Calculated properties

## PdAg2Au in P4/mmm
r2SCAN meta-GGA results
mean Bader basin volume (Pd): 16.5 Å³
mean Bader basin volume (Ag): 15.6 Å³
mean Bader basin volume (Au): 18.9 Å³

## Ta5W4Rh in P4/mmm
r2SCAN meta-GGA results
mean Bader basin volume (Ta): 14.5 Å³
mean Bader basin volume (W): 18.8 Å³
mean Bader basin volume (Rh): 18.8 Å³